GaAs(100)-(2×2), ending in As-S pairs, recoil ejection of As from the surface, kick along the outward normal to the As atom, which has 2 As-Ga and 1 As-S bonds to the surface and is outermost, 1.28 nm² cell at 0 K, one trajectory after a recoil of 6.679 eV by r²SCAN molecular dynamics => As restoring force (t = 14.13 fs) 3.07 eV/Å, As restoring force (t = 26.57 fs) 3.81 eV/Å, As restoring force (t = 45.19 fs) 3.59 eV/Å, As restoring force (t = 69.89 fs) 2.41 eV/Å, As restoring force (t = 120.85 fs) 0.66 eV/Å, As restoring force (t = 205.79 fs) -0.02 eV/Å